According to r2SCAN on r2SCAN+rVV10 geometries, a freestanding (111)-oriented ZrO2 thin film 5 cation layers thick, cut from the ferroelectric orthorhombic Pca2_1 phase (c is the polar axis, O adatoms bound as peroxide, 1 per 46 Å² on each surface) (remark: not checked against measurements; it may have no barrier to the lower form; only metastable) has a ΔE_vac (P+ surface minus P− surface) of -1.89 eV.

At the r2SCAN+rVV10 level, a freestanding (011)-oriented HfO2 thin film 8 cation layers thick, cut from the ferroelectric orthorhombic Pca2_1 phase (polarization along c, HF adsorbed on both sides, 3 per side per 37 Å² surface cell) (remark: not checked against measurements; sensitive to the arrangement of H) shows a ΔE_vac (P+ surface minus P− surface) of -1.75 eV.

At the LDA on r2SCAN+rVV10 geometries level, a free-standing (001) film of 6 cation layers cut from polar orthorhombic (Pca21) Hf0.5Zr0.5O2 (polar axis c, Hf and Zr in alternate planes, in-plane lattice relaxed, with areas as cut, with 1 × (OH⁻ added on the positive face and H⁺ added on the negative face) per 26 Å² cell) (remark: not checked against measurements; sensitive to the arrangement of H) shows a ΔE_vac (P+ surface minus P− surface) of 0.21 eV.